Simulation summary

We ran r²SCAN on an O atom (bonded to 2 Ga and 1 Zn; 2.74 Å from the defect) at an O vacancy holding two H (charge +2; as one H on metal and a hydroxyl; the missing O was bonded to 2 Ga and 1 Zn; nearest metals Ga at 1.8 Å, Zn at 1.9 Å, Ga at 2.4 Å, In at 2.8 Å and Zn at 3.6 Å) in a-InGaZnO₄ (cooling rate 270 K/ps) (remark: not checked against measurements; a learned potential made the glass; includes a lasting rearrangement of the glass; without the cell's charged background, about 0.2 eV higher per unit of positive charge; with the core hole its sign may differ) and found that its ΔE_B(O 1s, initial state) with respect to the pristine-film O average is -0.16 eV and its ΔE_B(O 1s, initial state) with respect to the same site in the defect-free cell is 0.31 eV.